Computed values

When rocksalt lanthanum antimonide (Fm-3m, #225) is calculated with rev-vdW-DF2, the crystallographic density Dx is 6.29 g/cc, the formation energy ΔEcp relative to the most competing phases is -211 meV/atom and the density of states at the Fermi energy is 0.12 per eV per atom.

When CaBeO2 (I-42d) is calculated with r2SCAN, the crystallographic density Dx is 3.33 g/cc, the formation energy ΔEcp relative to the most competing phases is 187 meV/atom and the cohesive energy of the solid is 5.80 eV atom⁻¹.

When MgZr4Co2In4 (P2/m, #10) is calculated with r2SCAN, the crystallographic density Dx is 7.17 g/cc, the formation energy ΔEcp relative to the most competing phases is 39 meV/atom, the cohesive energy of the solid is 4.30 eV atom⁻¹ and the density of states at the Fermi energy is 0.52 per eV per atom.

When MnBO3 (C2/c) is calculated with r2SCAN+U, the crystallographic density Dx is 4.13 g/cc and the formation energy ΔEcp relative to the most competing phases is -2 meV/atom.

When YCoGe2 (Cmcm, #63) is calculated with r2SCAN, the crystallographic density Dx is 6.95 g/cc, the formation energy ΔEcp relative to the most competing phases is 7 meV/atom, the cohesive energy of the solid is 4.76 eV atom⁻¹ and the density of states at the Fermi energy is 0.43 per eV per atom.

When dicalcium manganate (Ca2MnO4) (I4/mmm, #139) is calculated with r2SCAN, the crystallographic density Dx is 4.12 g/cc, the formation energy ΔEcp relative to the most competing phases is 6 meV/atom and the cohesive energy of the solid is 5.49 eV atom⁻¹. As measured, Ca2MnO4 (I4/mmm) has a density of 4.067 g/cm³ (K2NiF4 type, powder, 298 K, from measured lattice constants, X-ray density).

We ran r2SCAN on Sr2PtH6 (I4/mmm, #139) and found that its crystallographic density Dx is 5.03 g/cc, its formation energy ΔEcp relative to the most competing phases is 133 meV/atom and its cohesive energy of the solid is 3.13 eV atom⁻¹.

When Tm2NiSn6 (Cmmm) is calculated with r2SCAN+rVV10, the crystallographic density Dx is 8.82 g/cc, the formation energy ΔEcp relative to the most competing phases is -15 meV/atom and the density of states at the Fermi energy is 0.30 per eV per atom.

We ran r2SCAN on Ta2MnFe3 (P63/mmc) and found that its crystallographic density Dx is 11.97 g/cc, its formation energy ΔEcp relative to the most competing phases is 26 meV/atom, its cohesive energy of the solid is 5.60 eV atom⁻¹ and its density of states at the Fermi energy is 0.76 per eV per atom.

We ran r2SCAN on FeMo3S4 (P-1) and found that its crystallographic density Dx is 5.77 g/cc, its formation energy ΔEcp relative to the most competing phases is 24 meV/atom and its cohesive energy of the solid is 4.87 eV atom⁻¹.

When LaMg2Cu2 (C2/m, #12) is calculated with r2SCAN, the crystallographic density Dx is 4.80 g/cc, the formation energy ΔEcp relative to the most competing phases is 13 meV/atom, the cohesive energy of the solid is 3.18 eV atom⁻¹ and the density of states at the Fermi energy is 0.49 per eV per atom.

We ran r2SCAN on NiAs-type chromium antimonide and found that its crystallographic density Dx is 6.91 g/cc, its formation energy ΔEcp relative to the most competing phases is -86 meV/atom, its cohesive energy of the solid is 3.16 eV atom⁻¹ and its density of states at the Fermi energy is 0.41 per eV per atom. Measurements on CrSb (P63/mmc) find a density of 7.11 g/cm³.